First-principles data

Compound, Space group, System, Theory, Remark, Result
CrGa₄, "Immm, #71", -, DFT-PBE, not the ground state, DOS near EF (about ±0.2 eV) 0.327 states/eV per atom; spin polarization near EF -32.19 %; maximum site-projected spin moment 2.035 μ_B
MoReTe₄, "Cm, #8", +1.5% shear strain between [010] and [100], DFT (LDA), -, DOS near EF (about ±0.2 eV) 0.444 states/eV per atom
PtSi (platinum silicide), "P6₃mc, #186", -, AM05, -, DOS near EF (about ±0.2 eV) 0.318 states/eV per atom; mean carrier speed at the Fermi energy 9.355 10⁵ m/s; ΔE (vs. Pnma phase) 405.9 meV atom⁻¹
ZrMoS₄, "P6̄m2, #187", on the lattice of ZrMoSe4, r²SCAN+rVV10, doubtful, DOS near EF (about ±0.2 eV) 0.191 states/eV per atom
WReS₄, -, "isolated sheet, +2% uniaxial strain in its plane, at right angles to a shortest lattice vector, other dimensions held", PBE+rVV10L, -, DOS near EF (about ±0.2 eV) 0.450 states/eV per atom
AuCuHg₂Si₂, "F222, #22", -, DFT-PBE, -, DOS near EF (about ±0.2 eV) 0.362 states/eV per atom
rock salt zirconium monosulfide, -, -, DFT (r2SCAN), doubtful, DOS near EF (about ±0.2 eV) 0.645 states/eV per atom
Si₂CGe, "P3m1, #156", -, DFT-PBE, -, DOS near EF (about ±0.2 eV) 0.188 states/eV per atom
AuIn, "P3m1, #156", -, PW91, -, DOS near EF (about ±0.2 eV) 0.415 states/eV per atom; mean carrier speed at the Fermi energy 8.356 10⁵ m/s
Fe₃Ni₃AlSb, "Amm2, #38", "+1.5% biaxial strain in the (001) plane, other dimensions held", AM05, -, DOS near EF (about ±0.2 eV) 0.874 states/eV per atom; spin polarization near EF -34.97 %; maximum site-projected spin moment 2.078 μ_B
ordered Hf₀.₅Ti₀.₅GeSi, "C2, #5", +0.8% uniaxial strain along [001], SCAN, -, DOS near EF (about ±0.2 eV) 0.331 states/eV per atom
ScVSe2Te2, P-6m2, -, DFT (LDA), -, DOS near EF (about ±0.2 eV) 0.696 states/eV per atom; spin polarization near EF -20.97 %; maximum site-projected spin moment 0.584 μ_B